- MgHgZn4S6 (P3m1), neutral S vacancy (site 2 of 6), 36-atom cell, from the pure elements: PBEsol formation enthalpy 3.73 eV